DFT results

Within r²SCAN+D3(BJ), NiTeS in P3m1 is found to have a density of states within about 0.2 eV of the Fermi level of 0.412 states/eV per atom and a mean Fermi velocity of 5.135 10⁵ m/s.
Nb2VSi2 in P4/mbm was studied in GGA-PBEsol, where its density of states within about 0.2 eV of the Fermi level equals 0.769 states/eV per atom, its shear modulus (Hill average) equals 127.7 GPa, its Young's modulus (Hill average) equals 317.3 GPa, its elastic constant C11 equals 355.3 GPa, its elastic constant C12 equals 131.2 GPa and its elastic constant C13 equals 139.7 GPa.
Within vdW-DF3-opt2, a (10-11)-oriented Sc3Zr2N4 surface in R-3m (11.0 Å film) is found to have a density of states within about 0.2 eV of the Fermi level of 0.515 states/eV per atom.
a (0 1 0)-oriented La2AlSi surface in P2_1/m (12.2 Å film) was studied in AM05, where its density of states within about 0.2 eV of the Fermi level equals 0.750 states/eV per atom.
Ca5LaN4 in C2/m was studied in r²SCAN+SOC, where its density of states within about 0.2 eV of the Fermi level equals 0.210 states/eV per atom.
Within r²SCAN, a (0 1 0)-oriented Ag2GaS3 surface in Cc (6.0 Å film) is found to have a density of states within about 0.2 eV of the Fermi level of 0.878 states/eV per atom.
A (110) film of Ru3Ir2NiAl2 (about 8 Å thick (on the ordered crystal's own axes), with Ga for the outermost Al) was studied in TASK, where its density of states within about 0.2 eV of the Fermi level equals 0.932 states/eV per atom.
Within GGA-PBEsol, a (0001)-oriented Ca3WN3 surface in P6_3/m (7.5 Å film) is found to have a density of states within about 0.2 eV of the Fermi level of 0.443 states/eV per atom.
The (010) surface of AuAg5Zn6 in Cmmm (19.7 Å film) was studied in vdW-DF2, where its density of states within about 0.2 eV of the Fermi level equals 0.274 states/eV per atom.
Within GGA-PBEsol, BaAg in Pnma is found to have a density of states within about 0.2 eV of the Fermi level of 0.694 states/eV per atom.
a (1 1 0)-oriented ZrNbN surface in P4/nmm (9.3 Å film) was studied in r²SCAN+rVV10, where its density of states within about 0.2 eV of the Fermi level equals 0.555 states/eV per atom.
BaAu2GaAl in I-4m2 was studied in PBEsol+D3, where its density of states within about 0.2 eV of the Fermi level equals 0.564 states/eV per atom.
a (1 1 0)-oriented Nb2MnPd surface in P4/mmm (4.1 Å film) was studied in GGA-PBEsol, where its density of states within about 0.2 eV of the Fermi level equals 1.088 states/eV per atom.
Within r²SCAN, a (11-20)-oriented YNiAl4Ge2 surface in R-3m (4.1 Å film) is found to have a density of states within about 0.2 eV of the Fermi level of 0.301 states/eV per atom.
Within HSE12s, a (1 0 0)-oriented Au3Cu surface in I4/mmm (9.9 Å film) is found to have a density of states within about 0.2 eV of the Fermi level of 0.216 states/eV per atom.
a (1 0 0)-oriented LaNiAs2 surface in P4/nmm (9.9 Å film) was studied in r²SCAN, where its density of states within about 0.2 eV of the Fermi level equals 0.745 states/eV per atom.